First-principles data

formula & symmetry & system & method & result \\
\hline
Pd$_2$CuNiIn$_4$Bi$_2$ & P3m1 & 1:1 superlattice & HSE06 & electronic density of states near the Fermi level (within about 0.4 eV) 0.340 states/eV per atom \\
Zr4CoPt & I422 & - & optB88-vdW & electronic density of states near the Fermi level (within about 0.4 eV) 1.278 states/eV per atom \\
In$_4$TeS & Amm2 & - & HSE06 & electronic density of states near the Fermi level (within about 0.4 eV) 0.264 states/eV per atom \\
CoNiSi$_2$ & P2$_1$/m & 4:4 superlattice & PBEsol & electronic density of states near the Fermi level (within about 0.4 eV) 0.405 states/eV per atom; DOS spin polarization near E$_F$ -18.28 %; largest single-site spin moment (m$_{max}$) 0.424 μB \\